{"compound": "PdCr2Te4", "space_group": "I41/amd", "system": "neutral Pd-on-Te antisite, 28-atom cell, from the pure elements", "method": "DFT (LDA)", "remark": "doubtful: it includes the strain energy of another functional's geometry", "formation energy [eV]": 3.0}
{"compound": "CaMg14Hf", "space_group": "P-6m2", "system": "neutral point defect V_Mg (next to 2 Hf and 10 Mg), 32-atom cell, from the pure elements", "method": "r2SCAN+SOC", "remark": "doubtful: it includes the strain energy of another functional's geometry", "formation energy [eV]": 1.5}
{"compound": "Rb2PdBr4Cl2", "space_group": "I4/mmm", "method": "DFT (LDA)", "remark": "doubtful", "hole mass (harmonic mean over directions) [m_e]": 1.111}
{"compound": "MgAu2ZnAl", "space_group": "P3m1", "system": "(11-20) surface plane, 4.4 Å film", "method": "DFT-r2SCAN", "surface energy [J/m2]": 0.9}